Simulation summary

When Rb₂TcCl₆ (space group I4/mmm) is calculated with r²SCAN+rVV10, the volume per atom is 26.6 Å3/atom.
When Sc₂Ni₄GaGe₃ (space group P-4m2) is calculated with r²SCAN, the volume per atom is 14.7 Å3/atom.
When Co2P5O16 (space group P2/c) is calculated with r²SCAN+U, the volume per atom is 12.6 Å3/atom.
When Ba₂SrSbO₆ (space group R-3) is calculated with r²SCAN, the volume per atom is 16.4 Å3/atom.
When Rh₂PdSi₂ (space group P4/mbm) is calculated with r²SCAN, the volume per atom is 13.3 Å3/atom.
We ran r²SCAN on MgNi₅ (space group Cmmm) and found that its volume per atom is 11.3 Å3/atom.
We ran r²SCAN on BaPd₂Au (space group R-3m) and found that its volume per atom is 24.7 Å3/atom.
When ZrSe₂ (space group P-6m2) is calculated with r²SCAN+rVV10, the volume per atom is 25.9 Å3/atom.
We ran r²SCAN on SrPdPtSi₂ (space group I-4m2) and found that its volume per atom is 18.5 Å3/atom.
We ran r²SCAN on Y2IrPtAl4 (space group Amm2) and found that its volume per atom is 19.1 Å3/atom.
We ran r²SCAN on Cr₂ZrO₈ (space group Pmn2₁) and found that its volume per atom is 17.3 Å3/atom.
When Heusler TiMnCo2 (space group Fm-3m) is calculated with r²SCAN, the volume per atom is 12.5 Å3/atom.
When CuFe2V3O12 (space group P-1) is calculated with r²SCAN+U, the volume per atom is 13.0 Å3/atom.
We ran r²SCAN+rVV10 on Na₃Y₂UTe₆ (space group C2/m) and found that its volume per atom is 31.8 Å3/atom.
When Mn₃Au₁₁ (space group C2/m) is calculated with r²SCAN, the volume per atom is 17.0 Å3/atom.
We ran r²SCAN+U on CaNpO₄ (space group C2/m) and found that its volume per atom is 12.8 Å3/atom.
When BaLaPd₄Sn₂ (space group P-6m2) is calculated with r²SCAN, the volume per atom is 24.2 Å3/atom.
When Ag₂VCl₆ (space group P2₁/c) is calculated with r²SCAN+U+rVV10, the volume per atom is 21.4 Å3/atom.
When Fr₂CuCr₄O₁₄·2H₂O (space group P-1) is calculated with r²SCAN+U, the volume per atom is 15.1 Å3/atom.
When Sr₂IrPtSn₄ (space group Amm2) is calculated with r²SCAN, the volume per atom is 24.8 Å3/atom.
We ran r²SCAN+rVV10 on TlAg2LaCl6 (space group R3) and found that its volume per atom is 27.9 Å3/atom.
We ran r²SCAN on Mg8NiGa2 (space group C2/m) and found that its volume per atom is 19.3 Å3/atom.
We ran r²SCAN on TaNb₂VN (space group P4/mmm) and found that its volume per atom is 14.7 Å3/atom.
When BaAg2CuV2O8 (space group P-1) is calculated with r²SCAN+U, the volume per atom is 13.6 Å3/atom.
We ran r²SCAN+rVV10 on Ba₆PtN (space group P-31m) and found that its volume per atom is 49.2 Å3/atom.
We ran r²SCAN+rVV10 on BaGa₂PaBr₈ (space group P2/m) and found that its volume per atom is 37.1 Å3/atom.
We ran r²SCAN on Pt₈Al₂Si (space group C2/m) and found that its volume per atom is 15.2 Å3/atom.
We ran r²SCAN on La₃MnWO₆S₃ (space group P6₃/m) and found that its volume per atom is 15.4 Å3/atom.
When Sr₂LaSbO₆ (space group Fm-3m) is calculated with r²SCAN, the volume per atom is 15.7 Å3/atom.
We ran r²SCAN+rVV10 on C₂₀H₃₀Cl₂MnN₈O₄ (space group P-1) and found that its volume per atom is 9.5 Å3/atom.
When Sc₆Ir₂In (space group Immm) is calculated with r²SCAN, the volume per atom is 21.5 Å3/atom.
When SrCuAlGe2 (space group I-4m2) is calculated with r²SCAN, the volume per atom is 19.6 Å3/atom.